Simulation summary

TaMo6 (R-3), (11-20) surface, 17.6 Å film / PBEsol / work function: 4.35 eV
Zr6PdSe2 (P-62m) / HISS / density of states within about 0.2 eV of the Fermi level: 0.375 states/eV per atom
Ag<sub>2</sub>In (P-6m2), neutral In vacancy (VIn) (site 3 of 3), 48-atom cell / HSE06 (remark: doubtful) / density of states within about 0.4 eV of the Fermi level: 0.216 states/eV per atom
LiN<sub>3</sub> (C2/m) / PBEsol / volume: 10.6 Å³ per atom
Sr2Bi2O2Te3 (C2/m), (010) surface, 4.2 Å film / vdW-DF2 / computed smallest direct gap: 1.510 eV
InGaAlN<sub>3</sub> (Cc), Si dopant on a N site (SiN) (next to 1 Al, 2 Ga and 1 In), 16.7% Si / WC (remark: doubtful) / net spin moment of the cell: 0.376 μB / largest spin moment on one atom: 0.076 μB
Cd4HgSe5 (I-4m2) / r2SCAN / electron effective mass: 0.07 electron masses
Ga<sub>4</sub>Al<sub>5</sub>InP<sub>4</sub>Sb<sub>6</sub> (Cm) / PBEsol / energy of mixing from Ga2Al3P2Sb3 and Ga2In3P2Sb3 in the R3m structure: 5.928 meV/atom
WRuO4 (Cmmm), (100) surface, 6.8 Å film / PBEsol / density of states within about 0.2 eV of the Fermi level: 0.680 states/eV per atom
K3NbSe2Te2 (Fmm2), (110) surface, 16.2 Å film / HISS / electron affinity: 3.46 eV
RuCuZn<sub>2</sub>, slab cut parallel to the (110) plane, about 8 Å thick, with Pd for the outermost Cu / PBEsol / density of states within about 0.2 eV of the Fermi level: 0.891 states/eV per atom
Co3Ga, (100) film, about 7 Å thick, with Sn for the outermost Ga / WC / magnetic moment: 1.00 μB per atom
Sn6Ge5Si (P3m1), Al substituting for Ge (site 2 of 5), 1 in 15 / PBEsol / density of states within about 0.4 eV of the Fermi level: 0.148 states/eV per atom
In<sub>4</sub>GaAs<sub>3</sub>Sb<sub>2</sub> (R3m), (11-20)-oriented surface, 6.6 Å film / PBEsol / ionization energy: 4.81 eV
Au<sub>2</sub>Sn<sub>3</sub> (R-3c), (10-11)-oriented surface, 5.9 Å film / r2SCAN / density of states within about 0.2 eV of the Fermi level: 0.470 states/eV per atom
Zr<sub>2</sub>RuGa<sub>3</sub> (P6<sub>3</sub>/mmc) / PET-OMat-S (machine-learned potential) (remark: without LO-TO splitting) / highest zone-center phonon: 298 cm⁻¹
β-Nb2C (P-31m), Lu substituting for Nb, 1 in 18 / PET-OMat-S (machine-learned potential) / substitution energy: 0.58 eV
Ba<sub>2</sub>Mg<sub>6</sub>In (C2/m) / r2SCAN+D3(BJ) (remark: doubtful) / density of states within about 0.2 eV of the Fermi level: 0.530 states/eV per atom
Y<sub>6</sub>MoSb<sub>2</sub> (P-62m), (10-10)-oriented surface, 7.0 Å film / PBEsol / work function: 3.08 eV
InGa<sub>2</sub>BAs<sub>4</sub> (Cm), (010)-oriented surface, 9.8 Å film / PBEsol / ionization energy: 4.92 eV
Ti2Pt2GaSb (I-42d) / HSE06 / computed widest gap near the Fermi level: 1.432 eV / computed gap between filled and empty levels: 1.432 eV
AuIn<sub>2</sub> (Fm-3m), Gd dopant on an In site (GdIn), 1 in 16 / HSE06 / spin polarisation near the Fermi level: 1.61 % / net spin moment of the cell: 7.469 μB / largest spin moment on one atom: 7.161 μB
CaNi<sub>4</sub>Al<sub>8</sub> (C2/m), neutral Ca on the Ni site (CaNi), 26-atom cell / optB88-vdW / density of states within about 0.4 eV of the Fermi level: 0.340 states/eV per atom
Ta<sub>5</sub>Nb<sub>5</sub>W<sub>2</sub> (C2/m), vanadium dopant on a Ta site (next to 6 Nb, 6 Ta and 2 W), 1 in 15 / PBEsol / density of states within about 0.4 eV of the Fermi level: 1.117 states/eV per atom